DFT results

Crystal, Space group, Functional, Result
Ca₃Ni₂In₅ intermetallic, "P4/mbm, tetragonal", r2SCAN, 3d-projected electron count per Ni site in the occupied bands 9.0; occupied Ni 3d band center relative to the Fermi level -1.60 eV; 5s-projected electron count per In site in the occupied bands 1.3; occupied In 5s band center relative to the Fermi level -5.64 eV; 5p-projected electron count per In site in the occupied bands 2.6; occupied In 5p band center relative to the Fermi level -2.51 eV
Ba2(BO3)Br, P-3m1, r2SCAN, conduction-band effective mass parallel to the ab plane 0.48 m₀; electron effective mass me* along the c direction 0.75 m₀
Ba₂CuPO, "P2₁/m, monoclinic", r2SCAN, elastic constant C11 72.0 GPa; elastic constant C12 31.8 GPa; elastic constant C13 37.7 GPa; elastic constant C22 132 GPa; elastic constant C23 34.8 GPa; elastic constant C33 91.2 GPa
barium lanthanum titanium oxide Ba₃LaTi₄O₁₂, "P4/mmm, tetragonal", r2SCAN+U, EFG tensor eigenvalue Vzz for La -3.20 ×10²¹ V/m²; quadrupole asymmetry parameter for lanthanum 0.00; magnitude of the La quadrupole coupling constant 15.9 MHz; position of the highest-frequency peak in the lanthanum NQR spectrum 3.42 MHz; EFG tensor eigenvalue Vzz for Ti 0.79 ×10²¹ V/m²; quadrupole asymmetry parameter for titanium 0.28